Calculated properties

[DFT-r2SCAN] TbSiBO₅ (P3₁): formation energy per atom = -3.24 eV/atom
[DFT-r2SCAN] Li-La-Pd compound LiLaPd₂ (Fm3̄m): formation energy per atom = -0.54 eV/atom
[r2SCAN+rVV10] RbICl (I4/mmm): formation energy per atom = -1.51 eV/atom
[r2SCAN+rVV10] strontium lutetium arsenide (Sr₂Lu₃As₃) (I4/mmm): formation energy per atom = -1.22 eV/atom
[DFT-PBE] CaRh6P4 (P-6m2): formation energy per atom = -0.85 eV/atom
[r2SCAN+rVV10] potassium lithium nickel carbide (KLiNiC₂) (Cm): formation energy per atom = 0.11 eV/atom
[DFT-r2SCAN] potassium tantalum niobium oxide (KTa₂Nb₂O₆) (P4/mmm): formation energy per atom = -2.53 eV/atom
[DFT-r2SCAN] BaTe₂O₅ (P2₁/c): formation energy per atom = -1.66 eV/atom